Computed values

formula, symmetry, functional, cell volume per atom [A^3/atom]
Hf2N2S, P-3m1, r2SCAN+rVV10, 14.1